Computed values

According to DFT-r2SCAN, tetragonal Nb3Ni2 [I4/mmm] (remark: +1.34 eV on another face) has an adsorption energy of H less that of Cl by r2SCAN of 1.79 eV.